When a single Ag atom adsorbed on the Cu(100) surface at a biaxial tensile strain of 1.5% is calculated with transition-state theory on RPBE with r2SCAN+rVV10's prefactor (remark: not checked against measurements; the prefactor is assumed, and may be tenfold off), the atomic exchange rate per path, adatom with surface atom, at 25 °C is 0.039 s⁻¹, the atomic exchange rate per path, adatom with surface atom, at 100 °C is 23 s⁻¹, the atomic exchange rate per path, adatom with surface atom, at 250 °C is 33000 s⁻¹ and the atomic exchange rate per path, adatom with surface atom, at 400 °C is 1.9e+06 s⁻¹.

When a Ni adatom on W(100) is calculated with transition-state theory on PBEsol with r2SCAN+rVV10's prefactor (remark: the same calculation in r2SCAN+rVV10 missed its lab check on barriers; the prefactor is assumed, and may be tenfold off), the atomic exchange rate per path, adatom with surface atom, at 25 °C is 2.2e-13 s⁻¹, the atomic exchange rate per path, adatom with surface atom, at 100 °C is 2.6e-08 s⁻¹, the atomic exchange rate per path, adatom with surface atom, at 250 °C is 0.016 s⁻¹ and the atomic exchange rate per path, adatom with surface atom, at 400 °C is 26 s⁻¹.

When a Mo adatom on Zr(0001) is calculated with transition-state theory on PBEsol (remark: the same calculation in r2SCAN+rVV10 missed its lab check on barriers; functionals disagree on its spin; the prefactor is assumed, and may be tenfold off), the atomic exchange rate per path, adatom with surface atom, at 25 °C is 8.2e+06 s⁻¹, the atomic exchange rate per path, adatom with surface atom, at 100 °C is 1e+08 s⁻¹, the atomic exchange rate per path, adatom with surface atom, at 250 °C is 1.8e+09 s⁻¹ and the atomic exchange rate per path, adatom with surface atom, at 400 °C is 8.6e+09 s⁻¹.

We ran transition-state theory on RPBE on a single molybdenum adatom on Ru(0001) whose surface layer is a quarter Bi (remark: not checked against measurements; the adatom is metastable, as it's lower once it enters or rearranges the surface; the clean slab's structure differs between functionals; the added element's arrangement is assumed; the prefactor is assumed, and may be tenfold off) and found that its atomic exchange rate per path, adatom with surface atom, at 25 °C is 0.0048 s⁻¹, its atomic exchange rate per path, adatom with surface atom, at 100 °C is 6.6 s⁻¹, its atomic exchange rate per path, adatom with surface atom, at 250 °C is 27000 s⁻¹ and its atomic exchange rate per path, adatom with surface atom, at 400 °C is 2.8e+06 s⁻¹.